Task: estimate the PBEsol on r2SCAN geometries result for Mg on Hf's site (3.1 Å into the amorphous HfO2 from the electrode's outer plane; nearest its centre are Mg at 0.0 Å, O at 1.9 Å and O at 2.0 Å) in a stack of amorphous HfO2 layer between (001)-oriented TiN electrodes with an additional 5.2 oxygen atoms per square nanometre (remark: atoms' shifts narrowly missed their lab check; one small model of the interface; the stack has a lower, rebuilt form).
Answer: initial-state contribution to the defect-induced N 1s binding-energy shift of an atom 3.4 Å from the defect's center -0.29 eV, initial-state contribution to the defect-induced Ti 2p binding-energy shift of an atom 3.4 Å from the defect's center -0.16 eV, initial-state contribution to the defect-induced Hf 4f binding-energy shift of an atom 3.4 Å from the defect's center -0.17 eV and initial-state contribution to the defect-induced O 1s binding-energy shift of an atom 3.5 Å from the defect's center -0.07 eV